Computed values

EtCpH* on Ir(100), EtCpH: 1-ethylcyclopentadiene; RPBE//rev-vdW-DF2 (remark: the same calculation in rev-vdW-DF2 missed its lab check); adsorption energy (negative if bound): -1.29 eV; formation energy (against CH4(g) and H2(g)): 6.66 eV
SiF4 adsorbed on bare hexagonal La2O3(0001), coverage 0.83 per nm², intact; r2SCAN+rVV10 (remark: not checked against measurements); adsorption energy (negative if bound): -1.97 eV